Calculated properties

* TiMoGe2Si2 (No. 38): r²SCAN first-shell Si bond distance (max.) 2.718 angstrom